Simulation summary

* Ca3B2N4 in Pm-3m: DFT-r2SCAN optical permittivity ε_opt 4.06, lowest optical phonon frequency -104 cm^-1, top of the phonon spectrum at Γ with the LO–TO correction applied 1828 cm^-1
* ZrSiO4 in I41/amd: DFT-r2SCAN optical permittivity ε_opt 3.87, lowest zone-center optical phonon frequency 138 cm^-1, top of the phonon spectrum at Γ with the LO–TO correction applied 1100 cm^-1, mean infrared-active phonon frequency 313 cm^-1 [measured: electronic permittivity = 3.84 (zircon, above 10^12 Hz)]
* Zn2CaN2 in P-3m1: DFT-r2SCAN optical permittivity ε_opt 6.98, lowest zone-center optical phonon frequency 154 cm^-1, top of the phonon spectrum at Γ with the LO–TO correction applied 571 cm^-1, mean infrared-active phonon frequency 268 cm^-1
* AlNaSeS in Cc: DFT-r2SCAN optical permittivity ε_opt 4.10
* MgLuF5 in P212121: DFT-r2SCAN optical permittivity ε_opt 2.35, lowest zone-center optical phonon frequency 53 cm^-1, top of the phonon spectrum at Γ with the LO–TO correction applied 598 cm^-1
* NbSr3LiO6 in R-3c: DFT-HSE06 optical permittivity ε_opt 3.63, lowest zone-center optical phonon frequency 65 cm^-1, top of the phonon spectrum at Γ with the LO–TO correction applied 744 cm^-1
* HgTl2GeSe4 in I-42m: DFT-r2SCAN optical permittivity ε_opt 9.19
* Al2ScCON in R-3m: DFT-r2SCAN optical permittivity ε_opt 6.71, lowest optical phonon frequency 116 cm^-1, top of the phonon spectrum at Γ with the LO–TO correction applied 833 cm^-1, maximum principal refractive index n_max 2.66, largest principal Born effective charge of Sc 4.84 e